With r²SCAN+rVV10, we obtain for RbMgAsI$_6$ [P312, trigonal] a ΔE$_f$ of -0.83 eV per atom. Calculations on the platinum indium antimonide Pt$_3$InSb$_2$ [Cmcm, orthorhombic] with DFT-r2SCAN yield a partial DOS of Pt 5d states at E$_F$ per eV and Pt atom of 0.26, a partial DOS of In 5s states at E$_F$ per eV and In atom of 0.067, a partial DOS of In 5p states at E$_F$ per eV and In atom of 0.29, a partial DOS of Sb 5s states at E$_F$ per eV and Sb atom of 0.081 and a partial DOS of Sb 5p states at E$_F$ per eV and Sb atom of 0.38. With DFT-r2SCAN, we obtain for Ta2Ga2Al [C2/c] an average interband contribution to Im(ε) in the 800–2500 nm range of 29. With r²SCAN+rVV10, we obtain for C$_8$H$_5$BrN$_2$S [P-1, triclinic] an effective mass of electrons of 4.00 m0. With DFT-r2SCAN, we obtain for LaPdAgAl$_2$ intermetallic [P4/nmm, tetragonal] a number of 4d electrons per silver atom in filled states of 9.7, a mean energy of the filled silver 4d states measured from the Fermi level of -5.61 eV, a number of 3p electrons per aluminum atom in filled states of 2.2 and a mean energy of the filled aluminum 3p states measured from the Fermi level of -2.52 eV. Calculations on the thallium protactinium chloride TlPaCl$_6$ [R-3, rhombohedral] with r²SCAN+rVV10 yield an average Bader charge of Tl of 0.81 e, an average Bader charge of Pa of 2.67 e and an average Bader charge of Cl of -0.58 e. With DFT-r2SCAN, we obtain for TiRh$_5$Zn$_4$ intermetallic [P4/mmm, tetragonal] a shear modulus of 83.5 GPa, a tensile modulus of 220 GPa, a lateral contraction ratio ν of 0.32, a mass per unit volume of 10.1 g cm⁻³, a bulk modulus of 199 GPa and a universal anisotropy index A^U of 0.35. With r²SCAN+rVV10, we obtain for C$_{28}$H$_{22}$CuF$_{12}$N$_8$OP$_2$ [C2, monoclinic] a main component V$_{zz}$ of the EFG tensor at Cu of 12.3 ×10²¹ V/m², an asymmetry parameter of the electric field gradient at Cu of 0.45, an absolute value of eQV_zz/h at the copper nucleus of 65.5 MHz, a highest Cu NQR frequency of 33.8 MHz, a main component V$_{zz}$ of the EFG tensor at P of 0.65 ×10²¹ V/m² and an asymmetry parameter of the electric field gradient at P of 0.25. With r²SCAN+rVV10, we obtain for the strontium silver antimonide SrAgSb$_2$ [Pnma, orthorhombic] a spectral position of the reflectivity minimum of 450 nm and a R at the reflectance dip of 30 %. With DFT-r2SCAN, we obtain for the cesium palladium technetium oxide CsPdTc$_2$O$_8$ [C2/m, monoclinic] a minimum Tc–O interatomic distance of 1.72 Å, a minimum Pd–O interatomic distance of 2.07 Å and a minimum Cs–O interatomic distance of 3.11 Å. With DFT-r2SCAN, we obtain for NiZn$_2$Al intermetallic [P6$_3$/mmc, hexagonal] an incompressibility of 124 GPa. Calculations on the holmium manganese telluride Ho$_6$MnTe$_2$ [P-62m, hexagonal] with r²SCAN+rVV10 yield a shear modulus of 36.4 GPa, a tensile modulus of 91.2 GPa, a lateral contraction ratio ν of 0.25, a mass per unit volume of 9.10 g cm⁻³, a bulk modulus of 60.6 GPa and a universal anisotropy index A^U of 0.36.